rhombohedral KIrF₆(11-20) (space group R-3m), d_slab = 7.6 Å
functional: DFT (LDA)
highest spin magnetic moment among all atomic sites: 1.151 μ_B